Computed values

Calculations on sodium sulfhydrate (space group No. 160) with TPSS (remark: doubtful: it includes the strain energy of another functional's geometry) yield an energy per atom referenced to the Pbcm structure of -7.39 meV atom⁻¹.
With r2SCAN, we obtain for HfN₆Nb₄Ta (space group No. 6) (-1.2% uniaxial strain parallel to [010]) a maximum first-shell bond length around niobium of 2.258 Å and a strain averaged over the two transverse directions of 0.276 %.
With LDA, we obtain for trigonal K₃NaO₈Se₂ (+1.5% uniaxial strain parallel to [11̄00]) a m_e* of 0.54 m_e.
Calculations on AlO₄RbSi (space group No. 173) (-1.5% uniaxial strain parallel to [112̄0]) with PET-OMAD-S+D3(BJ) (machine-learned potential) yield a cell volume per atom of 14.6 Å^3/atom.
With PET-OMAD-S (machine-learned potential), we obtain for InLiO (space group No. 123) a cell volume per atom of 13.2 Å^3/atom.
With PBE, we obtain for MoRu₁₁ (space group No. 155) (+0.5% uniaxial strain parallel to [11̄00]) a calculated E_g of 0.00 eV.
Calculations on Al₃InP₄ (space group No. 160) ((101̄0)-plane biaxial strain: -0.75%) with PBE yield a m_e* of 0.35 m_e.
With HSEsol, we obtain for MoN₂Ti (space group No. 156) a largest local magnetic moment (spin contribution) of 0.405 Bohr magnetons.